DFT results

BeCd2Te3 [Cmc2_1], (1 1 0) slab; DFT (r2SCAN); surface energy: 0.26 J m-2
Zr3N4 [Pnma], (100) surface; r2SCAN+rVV10; surface energy: 1.89 J m-2
NbCrBa2O6 [P6_3/mmc], (11-22) slab; r2SCAN+U; surface energy: 1.30 J m-2
Cd5Ag5Sr2 [Cmmm], (1 0 1) slab; DFT (r2SCAN); surface energy: 0.74 J m-2
CuSc3 [Pnma], (0 1 1) slab; DFT (r2SCAN); surface energy: 1.52 J m-2
Mn2Pd6Cu [P42/mnm], (201) surface; r2SCAN+rVV10; surface energy: 2.01 J m-2
Cd3Na13 [Amm2], (0 1 1) slab; r2SCAN+rVV10; surface energy: 0.28 J m-2
Pd2Mn [Pnma], (0 1 0) slab; DFT (r2SCAN); surface energy: 1.69 J m-2
Mo5Nb [Cmmm], (1 1 2) slab; r2SCAN+rVV10; surface energy: 3.67 J m-2
K3SbS3 [P2_13], (1 0 0) slab; r2SCAN+rVV10; surface energy: 0.33 J m-2
CoGe2 [Fm-3m], (110) surface, no spin; DFT (r2SCAN); surface energy: 1.20 J m-2
Y2BaO2 [I4/mmm], (1 0 5) slab; r2SCAN+rVV10; surface energy: 0.78 J m-2
Cs2Bi2O5 [Imma], (130) surface; DFT (r2SCAN) (remark: perhaps lowered by a distortion); surface energy: 0.27 J m-2
Ba2CN2Cl2 [C2/m], (1 1 -2) slab; DFT (r2SCAN); surface energy: 0.33 J m-2
V2As24O41 [P222], (011) surface; DFT (r2SCAN); surface energy: 0.02 J m-2
PbGa2Te [I-42d], (1 0 2) slab; r2SCAN+rVV10; surface energy: 0.51 J m-2
HoAsO4 [I41/amd], (100) surface; DFT (r2SCAN); surface energy: 0.74 J m-2
In4CdSb4S [R3m], (11-26) slab; r2SCAN+rVV10; surface energy: 0.64 J m-2
Cr2HgO4 [Fd-3m], (3 1 1) slab; DFT (r2SCAN) (remark: may be polar); surface energy: 1.42 J m-2
Ni4Hf8N [Imma], (0 0 1) slab, spin polarisation off; DFT (r2SCAN); surface energy: 2.27 J m-2
AuMgCuSiTe4 [I-4], (1 1 0) slab; r2SCAN+rVV10; surface energy: 0.52 J m-2
In2Ag2TeS3 [C2], (0 0 1) slab; r2SCAN+rVV10; surface energy: 0.47 J m-2
Zn3Sr4Si5 [P6_3/mmc], (0001) slab; DFT (r2SCAN); surface energy: 1.09 J m-2
Rb2PtAs2 [Cmcm], (100) surface; r2SCAN+rVV10 (remark: perhaps lowered by a distortion); surface energy: 0.40 J m-2